Simulation summary

| compound | space group | case | method | remark | result |
|---|---|---|---|---|---|
| F-covered monoclinic HfO2(-111), 18.3 F atoms/nm² | - | reaction Hf* + 4 F* + 3 C2H6(g) → Hf vacancy + HfF(C2H5)3(g) + 3 HF(g) at a top Hf atom (originally bonded to 6 F; already out on the surface, 6.3 Å from its lattice site), in a rebuilt form of the surface, 1.31 nm² cell | rev-vdW-DF2//r2SCAN+rVV10 | r2SCAN+rVV10 missed its lab check on which materials etch; the surface has many rebuilt forms, and lower ones may exist; the surface is metastable, as it has a lower form | overall reaction energy per removed atom 9.30 eV |
| am-Ga2O3 | - | O atom (bonded to 3 Ga at 1.86 to 2.13 Å), defect-free, quenched sample 7 | r2SCAN with semicore states | such values missed their lab check; a learned potential made the glass | ¹⁷O quadrupole coupling C_Q (eQV_zz/h) 5.01 MHz |
| C1 W1 | P-6m2 | Cd diffusion via vacancies, on C's site, paired with a vacancy of C | r²SCAN | - | Q_Bader(Cd), lowest-energy state -0.09 e; magnetic moment of Cd in the lowest-energy state 0 μB; relaxation volume in the lowest-energy state 14.5 Å3; closest Cd-W contact in the lowest-energy structure 2.39 Å; closest Cd-C contact in the lowest-energy structure 2.40 Å |
| reduced-density amorphous InGaZnO4 (ρ = 4.75 g cm⁻³) | - | In atom (neighbours O at 2.12, 2.16, 2.18 and 2.31 Å; nearest metal Ga at 3.01 Å; 2.99 Å from the defect) with the most spin in its sphere at an O vacancy holding one H (charge 0; as H on metal; the missing O was bonded to 3 In; nearest metals In at 2.3 Å, In at 2.3 Å, In at 3.0 Å, Zn at 3.2 Å and Ga at 3.2 Å) | HSE06 on r2SCAN geometries | not checked against measurements; a learned potential made the glass; this method's Ga and In couplings were 30 to 70% too small in two measured radicals; the isotropic part lacks core polarization; this form is never the stable one in HSE06 | isotropic part of the ¹¹⁵In hyperfine tensor 5793 MHz; ¹¹⁵In hyperfine interaction along the principal axis of weakest coupling 5704 MHz; second-strongest principal hyperfine coupling to the indium-115 nucleus 5722 MHz; ¹¹⁵In A-tensor principal value (largest by absolute value) 5954 MHz |
| rock salt ZnO with Li on 4.17% of the cation sites and B on 4.17% of the cation sites | - | stress-free, one quasi-random Zn44Li2B2O48 cell | r2SCAN+rVV10 | - | ECN(Zn) 5.7; average length of bonds to Zn 2.114 Å; ECN(B) 3.0; average length of bonds to B 1.396 Å; ECN(Li) 5.6; average length of bonds to Li 2.143 Å |
| Ag_Ti defect at a depth of 0.6 Å in Si/Ti-terminated C54-TiSi2(131) | - | axes a < b < c | RPBE on rescaled rev-vdW-DF2 geometries | the same calculation in rev-vdW-DF2 missed its lab check on pure metals | substitution energy E_sub (Ag on the Ti site, elemental solid reference states) 2.17 eV; segregation energy ΔE_seg referenced to a like site 4.6 Å beneath the surface (negative values favour this site) -0.81 eV |
| HfSiO4 in non-crystalline form | - | reaction Hf-O + CH3OH → Hf-OCH3 + H-O of one molecule with one Hf-O bond, at one 1.87 Å bond picked for a low product, with the attacked Hf bonded to 6 O, and the leaving O to 2 Hf at an angle of 149° to the bond | r2SCAN+rVV10 | a learned potential made the glass; other bonds change too | ΔE_ZPE (free gas + empty glass → pre-reactive complex) 0.14 eV |
| substitutional Li on the Ni site in amorphous Ni60Nb40 | - | mean over sites | RPBE on r2SCAN geometries | not checked against measurements; a learned potential made the glass; only 2 sites gave a value | substitutional formation energy referenced to bulk Li and bulk Ni 1.06 eV |